gaseous YBr⁻, doublet, anion of: yttrium monobromide by ωB97X-D3(BJ) → Y–Br interatomic distance 2.679 Å